Computed values

With DFT (r2SCAN), we obtain for Li$_3$Ga$_3$Ge (No. 115) a density of 4.47 g/cm³, an energy above competing phases of 37 meV/atom, a cohesive energy of 2.77 eV/atom and a states at Fermi level of 0.06 per eV per atom.

Calculations on Ag$_2$Au$_2$SiSe$_4$ (No. 23) with r2SCAN+rVV10 yield a density of 7.53 g/cm³, an energy above competing phases of 34 meV/atom and a cohesive energy of 3.50 eV/atom.

Calculations on CaMnSiS$_4$ (No. 4) with DFT (r2SCAN) yield a density of 2.54 g/cm³ and a cohesive energy of 4.44 eV/atom.

With DFT (r2SCAN), we obtain for rutile niobium dioxide a width of the clear window above the lowest plasmon of 0.73 eV, a width of the hyperbolic range of photon energy of 1.32 eV, a chroma C* of 3, a lightness L* of 64, a redness a* of 0.00 and a yellowness b* of 3.

Calculations on CsZr$_2$Ti$_3$NbO$_{13}$ (No. 2) with r2SCANh (remark: without LO-TO splitting) yield a highest zone-center phonon frequency of 966 cm⁻¹.

Calculations on Bi2Sb (Imma) with r2SCAN+rVV10 yield a plasma frequency along a of 1.69 eV, a plasma frequency along b of 4.14 eV, a plasma frequency along c of 1.54 eV and a highest plasma frequency of any direction of 4.14 eV.

With DFT (r2SCAN), we obtain for Ca$_4$TlPb$_3$ (No. 166) a net magnetic moment of 0.00 μB per atom.

With DFT (r2SCAN), we obtain for WMoN (No. 129) a volume of 12.0 Å³ per atom.

Calculations on the (010) CuBS$_2$ surface (No. 29) with DFT (r2SCAN) yield an ionization potential of 5.56 eV.

With DFT (r2SCAN), we obtain for TaNiB$_2$ (No. 62) a formation energy of -0.67 eV per atom.

With hybrid DFT (HSE06), we obtain for MgTa2Se4 (Pnnm) a calculated band gap of 0.76 eV.

With hybrid DFT (HSE06), we obtain for CoAl(BO$_3$)$_2$ (No. 148) (temperature: 300) a lattice thermal conductivity in its best direction at 300 K by the Boltzmann equation in HSE06 of 49.69 W/(m K), a mean lattice thermal conductivity with one isotope of each element at 300 K by the Boltzmann equation in HSE06 of 46.88 W/(m K), a share of the heat-carrying phonons' scattering that is by four-phonon collisions at 300 K by the Boltzmann equation in HSE06 of 2.0 %, a free path beyond which half of the heat is carried at 300 K by the Boltzmann equation in HSE06 of 63.0 nm, a lattice thermal conductivity along a at 300 K by the Boltzmann equation in HSE06 of 49.69 W/(m K) and a lattice thermal conductivity along b at 300 K by the Boltzmann equation in HSE06 of 49.69 W/(m K).

With DFT (r2SCAN), we obtain for Sc$_3$ON$_2$ (No. 71) a net magnetic moment of 0.00 μB per atom.

With G₀W₀@r2SCAN (with r2SCAN's spin-orbit coupling added), we obtain for cinnabar CdTe (P3121) a calculated least direct gap by G0W0 with spin-orbit coupling of 1.18 eV and a calculated excess of the least direct gap over the band gap by G0W0 with spin-orbit coupling of 0.09 eV.

Calculations on barium metavanadate (No. 55) with hybrid DFT (HSE06) yield a calculated band gap of 3.24 eV.

Calculations on the (110) ZnGa$_2$SiN$_4$ surface (No. 121) with DFT (r2SCAN) yield a surface energy of 2.16 J/m².

With DFT (r2SCAN), we obtain for the (210) Ru$_2$AlSi surface (No. 225) a work function of 4.33 eV.

Calculations on LiMoO$_3$ (No. 161) with r2SCAN, for the best-conducting or the mean polarisation yield an energy of the lowest plasmon for the best-conducting or the mean polarisation of 2.23 eV.

With DFT (r2SCAN), we obtain for Fe$_2$Zn (No. 139) a volume of 12.4 Å³ per atom.

With DFT-PBEsol, we obtain for B3 beryllium telluride a formation energy of -0.35 eV per atom.

Calculations on ZnSi$_2$As$_2$ (No. 141) with HSE06 with spin-orbit coupling where it matters, over all directions yield a mean electron effective mass of 0.14 electron masses.

With r2SCAN+rVV10, we obtain for Sb5Se8 (F-43m) a net magnetic moment of 0.00 μB per atom.

Calculations on PbCu$_2$O$_3$ (No. 59) with r2SCAN+U+rVV10 yield a density of 7.49 g/cm³ and an energy above competing phases of 112 meV/atom.

With r2SCAN with the coupling to phonons, we obtain for AlB2-type tantalum diboride a Sommerfeld coefficient γ in r2SCAN of 4.65 mJ/(mol K²).

Calculations on Bi$_2$Hg$_2$TaO$_4$F$_4$ (No. 14) with a learned potential, on a structure that the potential relaxed and DFT didn't yield a volume by a learned potential, on a structure that it relaxed and DFT didn't of 14.78 Å³ per atom, a formation energy by a learned potential, on a structure that it relaxed and DFT didn't of -1.968 eV per atom and an energy above rivals by a learned potential, on a structure that it relaxed and DFT didn't of 63 meV per atom.

Calculations on the (100) barium dimolybdate surface (No. 205) with DFT (r2SCAN) yield an ionization potential of 7.98 eV.

With DFT (r2SCAN), we obtain for Ba$_3$LaZr$_2$Ti$_2$N$_8$ (No. 8) a density of 5.90 g/cm³, an energy above competing phases of 65 meV/atom, a cohesive energy of 5.84 eV/atom and a states at Fermi level of 0.27 per eV per atom.

With DFT (r2SCAN), we obtain for LiSi$_2$C$_2$ (No. 166) a bulk modulus of 100 GPa.

With DFT (r2SCAN), we obtain for La$_4$Ti$_2$W$_7$O$_{27}$ (No. 150) a formation energy of -2.82 eV per atom.

With isotropic Eliashberg theory in r2SCAN, we obtain for Sc$_2$Tc$_2$C$_3$ (No. 12) (spin-orbit: if heavy) a superconducting temperature by isotropic Eliashberg theory of 1.4 K.

Calculations on LiGeN (No. 160) with HSE06+D3 yield a volume of 11.6 Å³ per atom.

With r2SCAN+rVV10, we obtain for Cs$_5$RbIn$_2$Bi$_2$As$_2$ (No. 5) a density of 4.96 g/cm³ and a cohesive energy of 2.34 eV/atom.